Formula & Symmetry & Method & First-neighbor distance r(V–V) [angstrom] & Shortest V–W bond length [angstrom] & Shortest V–Ge bond length [angstrom] \\
\hline
cubic V₆WGe & No. 200 & r2SCAN meta-GGA & 2.36 & 2.67 & 2.68 \\